1. IrPt<sub>3</sub>Ni<sub>3</sub> in R-3: GGA-PBEsol speed of sound (shear waves, polycrystal) 2.433 km/s, θ<sub>D</sub> from elastic constants 345.3 K
2. Al<sub>4</sub>SnGeTe<sub>2</sub> in I-4: MACE-MPA-0 (machine-learned potential) speed of sound (shear waves, polycrystal) 2.223 km/s, θ<sub>D</sub> from elastic constants 241.5 K